Simulation summary

* interstitial H in amorphous In-Sn-Zn oxide (In:Sn:Zn = 1:1:1), 150-atom sample no. 5: DD-PBE0 (remark: a learned potential made the glass; the activation energy is too high, to judge by measurements on In-Ga-Zn oxides) long-range Em from the lowest-energy site in the +1 charge state 1.56 eV
* interstitial H in amorphous In-Ga-Zn oxide (In:Ga:Zn = 3:2:1), 174-atom sample no. 1: HSE06 (relaxed in HSE06) (remark: a learned potential made the glass; the activation energy is too high, to judge by measurements) long-range Em from the lowest-energy site in the +1 charge state 1.21 eV
* extra H atom placed interstitially in amorphous In-Ga-Sn-Zn oxide with In:Ga:Sn:Zn = 2:1:1:2, number of atoms: 145, sample index: 5: HISS (remark: a learned potential made the glass; the activation energy is too high, to judge by measurements on In-Ga-Zn oxides) long-range Em from the lowest-energy site in the +1 charge state 1.66 eV
* interstitial H in amorphous In-Hf oxide (In:Hf = 5:1), 155-atom sample no. 2: r²SCAN (remark: a learned potential made the glass; the activation energy is too high, to judge by measurements on In-Ga-Zn oxides) long-range Em from the lowest-energy site in the +1 charge state 1.18 eV
* hydrogen interstitial (H_i) in amorphous In-Sn oxide with In:Sn = 9:1, mean of the samples: HSE06 (relaxed in HSE06) (remark: a learned potential made the glass; the activation energy is too high, to judge by measurements on In-Ga-Zn oxides) long-range Em from the lowest-energy site in the +1 charge state 1.25 eV
* interstitial H in amorphous In-Si oxide (In:Si = 5:1), 155-atom sample no. 3: DD-PBE0 (remark: a learned potential made the glass; the activation energy is too high, to judge by measurements on In-Ga-Zn oxides) long-range Em from the lowest-energy site in the +1 charge state 1.49 eV
* hydrogen interstitial in a-SnO₂, number of atoms: 156, sample index: 2: HISS (remark: a learned potential made the glass; the activation energy is too high, to judge by measurements on In-Ga-Zn oxides) long-range Em from the lowest-energy site in the +1 charge state 1.77 eV
* hydrogen interstitial (H_i) in amorphous Sn-Zn oxide with Sn:Zn = 1:2, number of atoms: 154, sample index: 2: HSE (remark: a learned potential made the glass; the activation energy is too high, to judge by measurements on In-Ga-Zn oxides) long-range Em from the lowest-energy site in the +1 charge state 1.34 eV
* H_i in a-In-Sn-Zn-O (In:Sn:Zn = 3:1:2), number of atoms: 145, sample index: 3: DD-PBE0 (remark: a learned potential made the glass; the activation energy is too high, to judge by measurements on In-Ga-Zn oxides) long-range Em from the lowest-energy site in the +1 charge state 1.17 eV